formula; functional; remark; result
pyrochlore La2Zr2O7(110)/cubic KMgF3(110) interface; r2SCAN+rVV10 with HSE06 band edges; -; "valence-band offset (La2Zr2O7 minus KMgF3) 3.23 eV; conduction-band offset (La2Zr2O7 minus KMgF3) -1.02 eV"
P41212 SiO2(001) on P2/c ScTaO4(010); r2SCAN+rVV10 with HSE06 band edges; -; "valence-band offset (SiO2 minus ScTaO4) -0.480 eV; conduction-band offset (SiO2 minus ScTaO4) 1.28 eV"
hexagonal MgTe(10-10)/orthorhombic YF3(101) junction; r2SCAN+rVV10; -; "interfacial work of separation 0.649 J m⁻²; d_min (film–substrate) 1.95 Å; interface dipole 1.30 eV"
Fm-3m LaTe(100) on P63/mmc Zr(0001); r2SCAN+rVV10; -; "interfacial work of separation 1.78 J m⁻²; d_min (film–substrate) 2.88 Å; contact potential difference -1.55 eV"
rock-salt TbTe(100)/hexagonal Ru(0001) junction; r2SCAN+rVV10; -; "interfacial work of separation 2.47 J m⁻²; d_min (film–substrate) 2.64 Å; contact potential difference -1.85 eV"
tetragonal CuAl2(211)/tetragonal CdZnTe2(100) [zincblende (110)] junction; r2SCAN+rVV10; this method failed a lab check: work of separation; interfacial work of separation 0.822 J m⁻²
monoclinic TiS3(001)/rhombohedral InF3(01-12) interface; r2SCAN+rVV10 with HSE06 band edges; -; "valence-band offset (TiS3 minus InF3) 4.93 eV; conduction-band offset (TiS3 minus InF3) -0.426 eV"
trigonal Ge2Sb2Te5(0001)/cubic InP(111)A interface, coincidence cell 2; r2SCAN+rVV10 with HSE06 band edges; -; "valence-band offset (Ge2Sb2Te5 minus InP) -0.109 eV; conduction-band offset (Ge2Sb2Te5 minus InP) -1.16 eV"